Computed values

## interstitial H near the pseudomorphic Al0.25Ga0.75N/GaN(0001) interface, 2.5 Å into the Al0.25Ga0.75N from interface 1, the Ga face, (0001), of GaN against Al0.25Ga0.75N, bonded to 1 N at charge +1, bonded to 3 Ga at charge -1
TASK results
remark: one site in one model; a metastable level in HSE06; the same calculation in HSE06 missed its lab check
trap energy ET − EV for the 0/-1 transition, with respect to the GaN valence band: 1.39 eV

## a Ga dangling bond (backed by three N) with added H near the interface of SiO2 on GaN(1-100), 0.6 Å into the GaN from interface 1
TASK results
remark: one site in one model; a lower structure may be missing; the passivant doesn't stay bonded at the defect; the defect moves or rebonds away from this site; the same calculation in HSE06 missed its lab check
trap energy ET − EV for the +2/0 transition, with respect to the GaN valence band: 1.27 eV

## O-vacancy defect near the interface between Al2O3 and GaN(0001), depth 1.1 Å in a-Al2O3 from interface 2 with the N face (000-1) of GaN, site with 3 Al neighbours
r²SCAN results
remark: one site in one model; one charge is only metastable; the glass itself may hold the carrier; the defect moves or rebonds away from this site; the same calculation in HSE06 missed its lab check
trap energy ET − EV for the 0/-1 transition, with respect to the GaN valence band: 3.08 eV

## N vacancy in the near-interface region of Si3N4 on polar-face GaN, interface 1 between GaN (Ga face, (0001)) and amorphous Si3N4, 1.2 Å into the Si3N4, mixed site with 1 Ga and 2 Si neighbours
HSE results
remark: one site in one model; the glass itself may hold the carrier; this method missed its lab check
trap energy ET − EV for the +3/+1 transition, with respect to the GaN valence band: 0.86 eV
distance below the GaN CBM of the Fermi level at which charge states +3 and +1 have equal formation energy: 2.35 eV
(+3/+1) charge transition level above the VBM of amorphous Si3N4: 0.36 eV
(+3/+1) charge transition level below the CBM of amorphous Si3N4: 4.08 eV
trap energy ET − EV for the +1/0 transition, with respect to the GaN valence band: 2.71 eV
distance below the GaN CBM of the Fermi level at which charge states +1 and 0 have equal formation energy: 0.50 eV

## N dangling bond (backed by three Ga) near the interface of HfO2 on GaN(0001), N-face GaN(000-1)/HfO2, interface no. 2, 1.3 Å on the GaN side
r²SCAN results
remark: one site in one model; a metastable level in HSE06; the same calculation in HSE06 failed its lab check on Si and SiC
trap energy ET − EV for the 0/-1 transition, with respect to the GaN valence band: 0.98 eV